Q: What does r2SCAN give for Gd2Ni8P (space group Amm2)?
A: The E_form is -0.48 eV atom⁻¹.

Q: What does r2SCAN give for La2WO6 (space group I-42m, #121)?
A: The E_form is -3.17 eV atom⁻¹.
Experiment gives La2WO6 (phase not stated) a formation enthalpy of -3.233 eV/atom.

Task: estimate the r2SCAN result for TiMoB2 (space group Pmc21, #26).
Answer: E_form -0.85 eV atom⁻¹

Q: What does r2SCAN give for Al5O3N3 (space group Pmm2)?
A: The E_form is -2.28 eV atom⁻¹.

Q: What does r2SCAN give for chalcopyrite LiInSe2?
A: The E_form is -1.05 eV atom⁻¹.

Task: estimate the r2SCAN result for Pd7Ga (space group Fm-3m).
Answer: E_form -0.24 eV atom⁻¹

Task: estimate the r2SCAN result for BaYTl2 (space group Amm2, #38) (spin-unpolarized).
Answer: E_form -0.37 eV atom⁻¹

Task: estimate the r2SCAN result for cubic perovskite MgSnO3.
Answer: E_form -1.66 eV atom⁻¹

Task: estimate the r2SCAN result for YMoN3 (space group C2/c).
Answer: E_form -1.12 eV atom⁻¹

Q: What does r2SCAN give for VMn2NiAs2 (space group Pmc21)?
A: The E_form is -0.42 eV atom⁻¹.

Q: What does r²SCAN+rVV10 give for Pt5Te4 (space group P21/c, #14)?
A: The E_form is -0.32 eV atom⁻¹.

Task: estimate the r2SCAN result for V2CP MAX phase.
Answer: E_form -0.78 eV atom⁻¹

Task: estimate the r2SCAN result for Ce3Al (space group P63/mmc, #194).
Answer: E_form -0.21 eV atom⁻¹
When Ce3Al (P63/mmc) is measured, the formation enthalpy is -22 kcal/mol (298 K).

Task: estimate the r2SCAN result for Ti6TlSb (space group Pm-3, #200).
Answer: E_form -0.25 eV atom⁻¹

Task: estimate the r²SCANh result for LiCdFeF6 (space group P-31c, #163).
Answer: E_form -2.79 eV atom⁻¹

Q: What does HSE06 give for Ba3Mn2O8 (space group R-3m)?
A: The E_form is -2.21 eV atom⁻¹.

Task: estimate the r2SCAN result for Y2Co2Al (space group Immm, #71).
Answer: E_form -0.27 eV atom⁻¹

Q: What does HSE06+D3 give for C6H5OF (space group P21, #4)?
A: The E_form is -0.34 eV atom⁻¹.

Task: estimate the r2SCAN result for ZrTiC (space group Imma, #74).
Answer: E_form -0.71 eV atom⁻¹

Task: estimate the r2SCAN result for BaLa2Co (space group P-3m1).
Answer: E_form 0.04 eV atom⁻¹

Task: estimate the r2SCAN result for Fe2Ir (space group Cmcm).
Answer: E_form -0.16 eV atom⁻¹

Task: estimate the r²SCAN+U result for NiFe2O4 (space group P4122, #91).
Answer: E_form -1.60 eV atom⁻¹
Measurements on NiFe2O4 (trevorite, Fd-3m) find a formation enthalpy of -258.1 kcal/mol.

Q: What does r2SCAN give for RbLiS (space group P4/nmm, #129)?
A: The E_form is -1.39 eV atom⁻¹.

Task: estimate the r2SCAN result for ErPtSi (space group Pnma, #62).
Answer: E_form -1.31 eV atom⁻¹